Task: estimate the DD-PBE0 on HSE06 geometries result for a defect pair of a N substitutional and an Au substitutional in diamond cubic elemental silicon (Fd-3m) (charge 0, spin 1, about C3v symmetry, nucleus: Si with 4 Si at 2.34 to 2.36 Å, 3.84 Å from the atom with the most spin, mean of 6 alike) (remark: the ground state is unsure; the isotropic part lacks core polarization).
Answer: ²⁹Si Fermi contact term -7.80 MHz and ²⁹Si anisotropic hyperfine parameter b (with A∥ = a + 2b) -2.11 MHz

Q: What does PBEsol on HSE06 geometries give for a defect pair of a vacant C site and a vacant C site in 4H-carborundum (4H polytype, charge +1, spin 1/2, on the hexagonal site of C and the quasi-cubic site of C, about Cs symmetry, nucleus: Si with 2 C at 2.02 to 2.03 Å and 3 Si at 2.38 to 2.64 Å, 2.62 Å from the atom with the most spin) (remark: the isotropic part lacks core polarization)?
A: The ²⁹Si Fermi contact term is 40.8 MHz and the ²⁹Si anisotropic hyperfine parameter b (with A∥ = a + 2b) is -7.23 MHz.

Task: estimate the PBEsol on HSE06 geometries result for an interstitial N atom in alpha-quartz silicon(IV) oxide (charge -2, spin 1/2, about C1 symmetry, nucleus: Si with 4 O at 1.68 to 1.76 Å and 1 N at 1.73 Å, 1.73 Å from the atom with the most spin) (remark: this charge is never the stable one; the isotropic part lacks core polarization).
Answer: ²⁹Si Fermi contact term 25.5 MHz and ²⁹Si anisotropic hyperfine parameter b (with A∥ = a + 2b) -3.34 MHz

Task: estimate the PBEsol on HSE06 geometries result for S replacing N in β-trisilicon tetranitride (P6_3/m) (charge -2, spin 1/2, on the N site with 3 Si at a mean 1.74 Å, about C1 symmetry, nucleus: Si with 3 N at 1.79 to 1.80 Å and 1 S at 2.21 Å, with the most spin) (remark: this charge is never the stable one; the isotropic part lacks core polarization).
Answer: ²⁹Si Fermi contact term -404 MHz and ²⁹Si anisotropic hyperfine parameter b (with A∥ = a + 2b) -29.6 MHz